r2SCAN gives MgPd5Si (magnesium palladium silicide) [P4/mmm] a real part of the relative permittivity at 633 nm of -4.1 and an optical dielectric constant (imaginary part, 633 nm) of 22. r2SCAN predicts that the Zr-Ag-In compound ZrAgIn [P-6m2] has a real part of the relative permittivity at 633 nm of -1.0 and an optical dielectric constant (imaginary part, 633 nm) of 19. r2SCAN gives the Ba-Ru-Ga-Al compound BaRuGa2Al [P4/mmm] a real part of the relative permittivity at 633 nm of 13 and an optical dielectric constant (imaginary part, 633 nm) of 13. r2SCAN predicts that Hf3IrN (hafnium iridium nitride) [Cmcm] has a real part of the relative permittivity at 633 nm of 0.30 and an optical dielectric constant (imaginary part, 633 nm) of 18. r2SCAN gives the La-Pt-Cu compound La2PtCu [Pmc21] a real part of the relative permittivity at 633 nm of -2.8 and an optical dielectric constant (imaginary part, 633 nm) of 14. r2SCAN predicts that Ni3Pt2Au [P4/mmm] has a real part of the relative permittivity at 633 nm of -15 and an optical dielectric constant (imaginary part, 633 nm) of 19. r2SCAN predicts that the La-Zn compound La2Zn3 [Fdd2] has a real part of the relative permittivity at 633 nm of -10 and an optical dielectric constant (imaginary part, 633 nm) of 20. r2SCAN gives the Ti-Co-Cu compound TiCoCu [Cmcm] a real part of the relative permittivity at 633 nm of -0.18 and an optical dielectric constant (imaginary part, 633 nm) of 28. r2SCAN predicts that the Sr-Cu-Al compound Sr2Cu5Al5 [Amm2] has a real part of the relative permittivity at 633 nm of -1.1 and an optical dielectric constant (imaginary part, 633 nm) of 26. r2SCAN predicts that MgPdGa5 [P4/mmm] has a real part of the relative permittivity at 633 nm of -24 and an optical dielectric constant (imaginary part, 633 nm) of 25. r2SCAN predicts that ErMnNi4 [F-43m] has a real part of the relative permittivity at 633 nm of -13 and an optical dielectric constant (imaginary part, 633 nm) of 23. r2SCAN gives half-Heusler TiIrSn a real part of the relative permittivity at 633 nm of 21 and an optical dielectric constant (imaginary part, 633 nm) of 31. r2SCAN predicts that La3Cu2Si4 [C2/m] has a real part of the relative permittivity at 633 nm of 2.8 and an optical dielectric constant (imaginary part, 633 nm) of 16. r2SCAN predicts that Mg3Au [P63/mmc] has a real part of the relative permittivity at 633 nm of -12 and an optical dielectric constant (imaginary part, 633 nm) of 24. r2SCAN gives the Ru-Zn-Sn compound Ru2Zn3Sn2 [Pnma] a real part of the relative permittivity at 633 nm of 11 and an optical dielectric constant (imaginary part, 633 nm) of 13. r2SCAN gives the Sc-Pd-Tl compound ScPd6Tl [P4/mmm] a real part of the relative permittivity at 633 nm of -1.0 and an optical dielectric constant (imaginary part, 633 nm) of 25.